Computed values

Q: What does r²SCAN give for Sr3HfTiGeO9 [P3m1]?
A: The bulk modulus is 184 GPa.

Q: What does r2SCAN+rVV10 give for orthorhombic As2 Cd1 Sn1 [No. 55]?
A: The net magnetic moment is 0.00 μB per atom.

Q: What does r²SCAN give for tetragonal Cs2 F1 H5 Rb1 Y1 [No. 107]?
A: The volume is 23.4 Å³ per atom.

Task: estimate the evGW0 from r2SCAN result for tetragonal O4 Si1 Sn1 [No. 141].
Answer: least direct gap by evGW0 5.38 eV

Task: estimate the r²SCAN result for orthorhombic Al1 Re1 Ti2 [No. 51].
Answer: volume 15.5 Å³ per atom

Task: estimate the HSE06 result for monoclinic As1 O4 Sb1 [No. 11].
Answer: computed least direct gap 5.03 eV and density 4.42 g/cm³

Task: estimate the r²SCAN result for tetragonal Ca1 Cu9 In2 [No. 127].
Answer: formation energy -0.12 eV per atom

Task: estimate the r²SCAN result for tetragonal Hf2 Mg1 N4 Ta1 [No. 123].
Answer: net magnetic moment 0.00 μB per atom

Task: estimate the r²SCAN result for monoclinic As4 Nb1 O20 Ta3 [No. 4].
Answer: volume 15.1 Å³ per atom

Q: What does r²SCAN give for tetragonal Co8 Fe7 Te2 [No. 99]?
A: The volume is 13.6 Å³ per atom.

Q: What does r²SCAN give for tetragonal Ca1 Cu11 [No. 141]?
A: The net magnetic moment is 0.00 μB per atom.

Q: What does r²SCAN give for monoclinic O8 Rh2 Ti1 Zn3 [No. 12]?
A: The bulk modulus is 186 GPa.

Q: What does r²SCAN give for L12 NiPt<sub>3</sub>?
A: The bulk modulus is 254 GPa.

Q: What does r²SCAN give for the orthorhombic Ga4 In20 Pd1 Rh11 Te4 (3 1 1) surface [No. 38]?
A: The surface energy is 0.94 J/m².

Q: What does r2SCAN+rVV10 give for hydrogen at an interstitial site in cubic P4 Sc3 Zr1 [No. 221]?
A: The binding energy of one added H atom is -1.04 eV, the volume that one added H atom takes up is 1.9 Å³ and the change of the cell's net moment with one H atom added is 0.00 μB.

Task: estimate the r²SCAN result for orthorhombic As1 P1 Zr1 [No. 62].
Answer: density 6.09 g/cm³, energy above competing phases 14 meV/atom, cohesive energy 5.01 eV/atom and states at Fermi level 0.15 per eV per atom